- amorphous form of InGaZnO₄, In atom (bonded to 6 O; to 5 O without the defect; 3.55 Å from the defect) at an O vacancy (charge +2; the missing O was bonded to 2 In and 1 Zn; nearest metals In at 2.2 Å, Ga at 2.4 Å, Zn at 2.7 Å, Ga at 3.0 Å and In at 3.0 Å): HSE06 on r²SCAN geometries (remark: such values missed their lab check, which had only other elements; a learned potential made the glass) ¹¹⁵In nuclear quadrupole coupling constant (C_Q) -162 MHz